{"compound": "CuNbSi₂", "space_group": "P4/nmm", "method": "r²SCAN", "Cu NQCC (absolute value) [MHz]": 9.47, "highest Cu NQR frequency [MHz]": 4.73}
{"compound": "Co₂Zr₃Hf", "space_group": "Fmm2", "method": "r²SCAN", "Co NQCC (absolute value) [MHz]": 22.6, "highest Co NQR frequency [MHz]": 4.85}
{"compound": "ZnCoY₄", "space_group": "C2/c", "method": "r²SCAN", "Zn NQCC (absolute value) [MHz]": 9.81, "highest Zn NQR frequency [MHz]": 2.69}
{"compound": "Pt2MnGa", "space_group": "I4/mmm", "method": "r²SCAN", "Ga NQCC (absolute value) [MHz]": 3.30, "highest Ga NQR frequency [MHz]": 1.65}
{"compound": "Ni₉VGe₂", "space_group": "P4/mmm", "method": "r²SCAN", "Ge NQCC (absolute value) [MHz]": 3.55, "highest Ge NQR frequency [MHz]": 0.591}
{"compound": "TiLaN₂", "space_group": "Pmmn", "method": "r²SCAN", "Ti NQCC (absolute value) [MHz]": 21.8, "highest Ti NQR frequency [MHz]": 4.51}
{"compound": "RuCoNb₆", "space_group": "Pm3̄", "method": "r²SCAN", "Co NQCC (absolute value) [MHz]": 6.09, "highest Co NQR frequency [MHz]": 1.27}
{"compound": "KNiFe2Cl8", "space_group": "C2/m", "method": "r²SCAN+U+rVV10", "Ni NQCC (absolute value) [MHz]": 7.83, "highest Ni NQR frequency [MHz]": 3.93, "V_zz at the Fe nucleus [×10²¹ V/m²]": 11.4, "Fe quadrupolar asymmetry parameter η_Q": 0.37}
{"compound": "Cs2RbHg2F7", "space_group": "I4/mmm", "method": "r²SCAN", "Rb NQCC (absolute value) [MHz]": 2.49, "highest Rb NQR frequency [MHz]": 1.25}
{"compound": "Zn₆LaBa₂", "space_group": "P6/mmm", "method": "r²SCAN", "La NQCC (absolute value) [MHz]": 53.3, "highest La NQR frequency [MHz]": 11.4, "V_zz at the Zn nucleus [×10²¹ V/m²]": 8.08, "Zn quadrupolar asymmetry parameter η_Q": 0.18, "Zn NQCC (absolute value) [MHz]": 23.8, "highest Zn NQR frequency [MHz]": 7.11}
{"compound": "IrSrGe₂", "space_group": "Cmcm", "method": "r²SCAN", "Ge NQCC (absolute value) [MHz]": 35.1, "highest Ge NQR frequency [MHz]": 5.72}
{"compound": "HfBa₄O₆", "space_group": "R3̄c", "method": "r²SCAN", "O NQCC (absolute value) [MHz]": 0.656, "highest O NQR frequency [MHz]": 0.182}